crystal & symmetry & case & method & remark & result \\
\hline
beta-Ga$_{2}$O$_{3}$ & - & W incorporated on the Ga sublattice (WGa), octahedral Ga site, charge state +2, 1 unpaired electron, no phonon–free-carrier scattering, 1×10²⁰ cm⁻³ & PBEsol (partly with r²SCAN force constants) + T-matrix and Boltzmann transport & the same calculation in r2SCAN missed its lab check on dopants that give free carriers; the defect's scattering is probably a little low; leaves out scattering by the defect's spin or reorientation; the longest shear waves are probably too slow & mean phonon-defect scattering rate (1 THz) 0.74 ns⁻¹ \\
rhombohedral ZnInGaO$_{4}$ & No. 160 & Au incorporated on the In sublattice (AuIn), ordered approximant, 1×10²⁶ neutral defects/m³ & PBEsol (partly with r²SCAN force constants) + T-matrix and Boltzmann transport & the same calculation in r2SCAN missed its lab check; the real, disordered material conducts heat much less well & mean phonon-defect scattering rate (0.5 THz) 0.032 ns⁻¹; mean phonon-defect scattering rate (1 THz) 0.50 ns⁻¹; mean phonon-defect scattering rate (1.5 THz) 2.9 ns⁻¹; mean phonon-defect scattering rate (2 THz) 6.4 ns⁻¹; mean phonon-defect scattering rate (3 THz) 41 ns⁻¹; mean phonon-defect scattering rate (4 THz) 55 ns⁻¹ \\
diamond (C) & - & substitutional Cr (CrC), defect charge +1, spin moment 1 μ$_{B}$, 1×10²⁰ defects per cm³, phonon-electron scattering not included & r²SCAN + T-matrix and Boltzmann transport & this method missed its lab check on dopants that give free carriers; leaves out scattering by the defect's spin or reorientation; rough, as its electronic state depends on the k-points; sensitive to a small gap between the defect's levels & mean phonon-defect scattering rate (4 THz) 4.1 ns⁻¹; mean phonon-defect scattering rate (6 THz) 560 ns⁻¹; mean phonon-defect scattering rate (8 THz) 130 ns⁻¹; mean phonon-defect scattering rate (12 THz) 130 ns⁻¹; mean phonon-defect scattering rate (16 THz) 190 ns⁻¹; mean phonon-defect scattering rate (24 THz) 120 ns⁻¹ \\
ZnTe & - & tellurium vacancies, +2 charge state, 1 × 10²⁰ defects per cm³, excluding phonon scattering by free carriers & PBEsol (partly with r²SCAN force constants) + T-matrix and Boltzmann transport & the same calculation in r2SCAN missed its lab check on dopants that give free carriers; the defect's scattering is probably a little low; a lower structure may have been missed; this charge state may not be the stable one & mean phonon-defect scattering rate (0.5 THz) 1.3 ns⁻¹; mean phonon-defect scattering rate (1 THz) 40 ns⁻¹; mean phonon-defect scattering rate (1.5 THz) 95 ns⁻¹; mean phonon-defect scattering rate (2 THz) 100 ns⁻¹ \\
4H-SiC & No. 186 & Mn incorporated on the Si sublattice (MnSi), 4H polytype, quasi-cubic Si site, q = -1, spin moment 4 μ$_{B}$, defect density 1e20 cm⁻³, without phonon-carrier scattering & PBEsol (partly with r²SCAN force constants) + T-matrix and Boltzmann transport & the same calculation in r2SCAN missed its lab check on dopants that give free carriers; the defect's scattering is probably a little low; leaves out scattering by the defect's spin or reorientation; rough, as its electronic state depends on the k-points; rough, as an atom is too loosely held to be harmonic; sensitive to a small gap between the defect's levels & mean phonon-defect scattering rate (2 THz) 38 ns⁻¹; mean phonon-defect scattering rate (3 THz) 33 ns⁻¹; mean phonon-defect scattering rate (4 THz) 46 ns⁻¹; mean phonon-defect scattering rate (6 THz) 200 ns⁻¹; mean phonon-defect scattering rate (8 THz) 170 ns⁻¹; mean phonon-defect scattering rate (12 THz) 130 ns⁻¹ \\